We ran r²SCAN on Zn3BeS4 (R3m) and found that its mean atomic volume is 18.3 A^3/atom.

When CaNiGe₂ (Cmcm, no. 63) is calculated with r²SCAN, the density is 5.56 g/cm^3, the E_hull (compound itself excluded from the hull) is -12 meV atom⁻¹, the cohesive energy is 4.19 eV per atom and the density of states at the Fermi level is 0.42 per eV per atom.

We ran r²SCAN on Zr₂Re₇N₁₄ (Cmcm, no. 63) and found that its shear modulus G is 136 GPa and its modulus of elasticity in tension is 342 GPa.

We ran r²SCAN on AgTiO₂F (Ima2, no. 46) and found that its magnetic moment is 0.00 μB per atom.